- an O vacancy in amorphous SnO2, 24 sampled sites that can trap electrons, Fermi level at the conduction band minimum: HISS (remark: a learned potential made the glass; not checked against measurements) share of sites whose stable charge is +2 67 %, share of sites whose stable charge is 0 33 %
- an O vacancy holding two H in amorphous In-Ga oxide (In:Ga = 1:5), 8 sampled sites that can trap electrons, Fermi level at the conduction band minimum: HSE (remark: a learned potential made the glass; not checked against measurements) share of sites whose stable charge is +2 75 %, share of sites whose stable charge is 0 25 %